Calculated properties

With RPBE//rev-vdW-DF2, we obtain for the reaction SiI3N(C(CH3)(NCH(CH3)2))(CH(CH3)2)* → SiI2N(C(CH3)(NCH(CH3)2))(CH(CH3)2)* + I* on Ni-terminated δ-Ni2Si(100) (axes b < a < c) (remark: further bonds break past the saddle) an apparent activation energy relative to the gas-phase reactant of 0.70 eV.
Calculations on an O atom (neighbours Ga at 1.82 Å (which has 4 O), In at 2.14 Å (4 O), In at 2.15 Å (5 O); 2.72 Å from the defect) at an O vacancy (charge +1; the missing O was bonded to 1 In, 1 Ga and 1 Zn; nearest metals In at 1.7 Å, Zn at 1.9 Å, Ga at 2.7 Å, Zn at 2.9 Å and Zn at 3.6 Å) in amorphous InGaZnO4 with a low mass density of 4.75 g cm⁻³ with HSE06 on r²SCAN geometries (remark: a learned potential made the glass; this form is never the stable one in HSE06) yield a s-orbital spin population in the atom's PAW sphere of 0.012 electrons and a p-projected spin density integrated over the atomic PAW sphere of 0.055 electrons.